Calculated properties

| crystal | system | method | remark | isotropic ¹¹⁹Sn hyperfine coupling constant A_iso [MHz] | anisotropic ¹¹⁹Sn hyperfine coupling constant b (A∥ = a + 2b) [MHz] |
|---|---|---|---|---|---|
| cassiterite (tin dioxide) | Os_Sn, charge +3, spin 1/2, about D2h symmetry, nucleus: Sn with 6 O at 2.03 to 2.18 Å, 3.24 Å from the atom with the most spin, mean of 2 alike | PBEsol on HSE06 geometries | the isotropic part lacks core polarization | -873 | -27.6 |